DFT results

DFT (LDA) gives a parallel H-MoTe2 bilayer switching from AbA BcB to AbA CaC stacking by interlayer sliding (εxx = εyy = +1%, atomic planes listed from the bottom, A/B/C for anions and a/b/c for cations) (remark: the same calculation in r2SCAN+rVV10 missed its lab check) a width of a shear domain wall (Frenkel-Kontorova model) of 2.89 nm.